DFT results

HSE06 on r2SCAN geometries gives an In atom (bonded to 4 O; 3.58 Å from the defect) at an O vacancy holding one H (charge +1; as H on metal; the missing O was bonded to 1 In, 1 Ga and 2 Zn; nearest metals Zn at 2.1 Å, Ga at 2.1 Å, In at 2.1 Å, Zn at 2.3 Å and Zn at 3.3 Å) in InGaZnO4 with an amorphous structure (remark: such values missed their lab check, which had only other elements; a learned potential made the glass) a C_Q(¹¹⁵In) of -300 MHz.